DFT results

V_O near the a-HfO2/a-InGaZn4O7 interface, 6.7 Å into the amorphous InGaZn4O7 from interface 1, at a site bonded to 2 Ga + 1 Zn | DFT (r2SCAN) (remark: one site in one model; one charge is only metastable; the glass itself may hold the carrier; not converged with the cell's size; a lower structure may be missing; the same calculation in HSE06 missed its lab check) | trap energy E_T − E_V for the +2/0 transition, with respect to the a-InGaZn4O7 valence band 2.00 eV
bare RuAl(110), Cl atom (in Cl3W; bonded to W, and to Ru of the surface) of reacted WCl5 (split into Cl3W (on Al and Ru) and 2 × Cl (on Al and Ru)), coverage 1.00 per nm² | RPBE ΔSCF on r²SCAN+rVV10 geometries (remark: its lab check passed, but had no case like this; other products may be lower) | Cl 2p3/2 core-level binding energy relative to E_F (calibrated against one experimental peak) 198.73 eV
gaseous HfCl4(NMe3)⁻, doublet, anion of: tetrachloro(trimethylamine)hafnium | ωB97X-D3(BJ) | Hirshfeld charge on Hf 0.34 e | minimum Hirshfeld atomic charge q(Cl) -0.35 e | highest Hirshfeld charge on any Cl atom -0.32 e | Hirshfeld charge on the trimethylamine ligand -0.02 e | unpaired spin population on hafnium from Hirshfeld analysis 0.78 | minimum Hirshfeld atomic spin population ρ_s(Cl) 0.03
4H-SiC/SiO2 heterostructure formed on the polar faces (model no. 4), model's 3 O atoms bonded to one C and one Si in the amorphous SiO2 in a stack | PBEsol on HSE06 geometries (remark: atoms' shifts narrowly missed their lab check; one small model of the interface) | mean initial-state O 1s binding energy shift relative to the average in the amorphous SiO2 interior 0.59 eV | lowest initial-state shift ΔE_B of the O 1s level relative to its mean in the interior of the amorphous SiO2 0.56 eV | highest initial-state O 1s CLS from the average line in the interior of the amorphous SiO2 0.64 eV
ZB AlN containing 37.5% scandium (cation basis), stress-free, one quasi-random Al30Sc18N48 cell | r²SCAN+rVV10 | volume per cation site 23.57 Å3
bare Ru(10-10) slab, reaction HfCl4 → HfCl3* + Cl*, 0.92 nm² cell, gas at 10 Pa | transition-state theory on r²SCAN+rVV10 (remark: this method missed its lab check on sticking probabilities; r2SCAN+rVV10's magnetism here may be an artefact; the product can fall back, so it assumes a further step that takes 1 s) | log10 of the net rate per site in s⁻¹ at 150 °C, ignoring competing reactions -1.7 | log10 of the net rate per site in s⁻¹ at 250 °C, ignoring competing reactions -1.2 | log10 of the net rate per site in s⁻¹ at 350 °C, ignoring competing reactions -1.0 | log10 of the net rate per site in s⁻¹ at 450 °C, ignoring competing reactions -0.7
Sc-substituted polar orthorhombic HfO2 with Sc on 6.25% of cation sites and 1.56% of the O sites vacant to compensate it, stress-free, one quasi-random Hf30Sc2O63 cell, uniform polarization reversal with the polar and spacer layers swapping roles | HSE06 on r²SCAN+rVV10 geometries (remark: not checked against measurements; may be too low, as this method's own top may lie elsewhere; another path to the same state is lower) | ΔE_sw (switching barrier) 57.3 meV per formula unit
TiN(100) (clean surface), reaction Ru(EtCp)2 → C14H17Ru* + H* (by C-H scission, on the surface's metal atoms; Ru(EtCp)2 = bis(ethylcyclopentadienyl)ruthenium) at a full inhibitor layer of 1,3-dimethylimidazol-2-ylidene (bound by IMe → C5H7N2* + ½ H2; 3.4 per nm²), 1.78 nm² cell, gas at 10 Pa | transition-state theory on rev-vdW-DF2//r²SCAN+rVV10 (remark: not checked against measurements; assumes that the H is carried off; its electronic state is in doubt; other bonds change too; with estimated vibrations) | log10 of the net rate per site in s⁻¹ at 150 °C, ignoring competing reactions -16.1 | log10 of the net rate per site in s⁻¹ at 250 °C, ignoring competing reactions -13.2 | log10 of the net rate per site in s⁻¹ at 350 °C, ignoring competing reactions -11.2
amorphous In-Ga-Zn oxide (In:Ga:Zn = 1:4:1), O atom (bonded to 1 In, 1 Ga and 1 Zn; 2.52 Å from the defect) at an O vacancy holding two H (charge 0; as two H on metals; the missing O was bonded to 3 Ga; nearest metals Ga at 1.8 Å, Ga at 2.0 Å, Ga at 2.4 Å, Ga at 2.8 Å and Zn at 3.2 Å) | DFT (r2SCAN) (remark: such values missed their lab check; a learned potential made the glass) | ¹⁷O C_Q 5.31 MHz | EFG tensor asymmetry 0.43
bare Mo(110), butyltrihydroxysilane adsorbed, 1.12 nm² cell | r²SCAN+rVV10 | Δμ per cell on adsorption (positive for positive end outward) 0.61 e Å | ΔΦ -1.01 eV | zero-point correction to the adsorption energy, ΔE_ZPE 0.01 eV | entropy of adsorption in the harmonic approximation at 250 °C and 1 bar -240 J/(mol K)
a-InGaZnO4 cooled at a rate of 3 × 10¹² K/s, In atom (neighbours O at 2.10, 2.11, 2.15, 2.18, 2.19 and 2.26 Å; nearest metal Ga at 2.98 Å), defect-free, quenched sample 7 | LAK ΔSCF on r²SCAN geometries (remark: not checked against measurements; a learned potential made the glass) | In 3d XPS binding energy shift vs. the mean over In atoms in the defect-free film -0.64 eV
the gas-phase dissociation Ta(NEtMe) → Ta + NEtMe | B2GP-PLYP-D3(BJ)//ωB97X-D3(BJ) (remark: not checked against measurements; spin-contaminated; an atom's spin-orbit lowering may be too small) | ΔE_diss(0 K) 3.58 eV
dissociative electron attachment to gas-phase RuF3 yielding F⁻ and RuF2 | r²SCAN-D4//ωB97X-D3(BJ) (remark: not checked against measurements) | minimum energy thermochemically required for the reaction at 0 K 0.20 eV
GaAs (F-43m) with Se on 6.25% of the As sites (1.4×10²¹ cm⁻³), periodic array of neutral dopants, at the undoped r2SCAN lattice, no spin-orbit coupling | TASK on r²SCAN geometries (remark: not checked against measurements) | no. of mobile electrons per dopant atom 1
Pd2Si (P-62m), hydrogen diffusing interstitially, at the highest saddle for diffusion in three dimensions, H next to 2 Pd and 1 Si | DFT (r2SCAN) | lower vibrational energy ħω of H perpendicular to the migration path (host atoms fixed) 116 meV | energy ħω of the higher of the two H modes transverse to the diffusion path (frozen lattice) 158 meV
wurtzite Al0.67Sc0.33N in which Mg replaces 18.8% of the cations and 6.25% of the N sites are left vacant for charge compensation, stress-free, one quasi-random Al23Sc16Mg9N45 cell | r²SCAN+rVV10 | ρ 3.123 g/cm3 | effective frequency of polar phonons polarized perpendicular to c 576 cm⁻¹ | effective polar phonon frequency along c 412 cm⁻¹